{"formula": "BaSrMnS3", "sg": "Pnma", "xc": "DFT-r2SCAN", "average manganese spin moment with its induced spin polarisation included [Bohr magnetons]": 4.9}
{"formula": "LiMnIrH6", "sg": "F-43m", "xc": "DFT-r2SCAN", "average manganese spin moment with its induced spin polarisation included [Bohr magnetons]": 4.94}
{"formula": "AgZnF6", "sg": "P-31c", "xc": "DFT-r2SCAN", "average silver spin moment with its induced spin polarisation included [Bohr magnetons]": 1}
{"formula": "TaCrSi", "sg": "Pnma", "xc": "DFT-r2SCAN", "remark": "With all its spins parallel, the crystal lies 126 meV per spin above this order in r2SCAN, which is far less than in the model. So its spins don't follow the model, and none of these values can be relied on", "average chromium spin moment with its induced spin polarisation included [Bohr magnetons]": 2.14}